DFT results

Calculations on CaYIr2Ga (space group Imm2) with DFT (PBEsol) yield a bulk modulus of 118 GPa. With DFT (PBEsol), we obtain for CsMgAuSe2 (space group Cmme) a bulk modulus of 22 GPa. Calculations on Al3GaPSb3 (space group Amm2) with DFT (PBEsol) yield a bulk modulus of 57 GPa. With PET-MAD-S 1.6 (machine-learned potential), we obtain for CuHg2AlS4 (space group I-4) a bulk modulus of 67 GPa.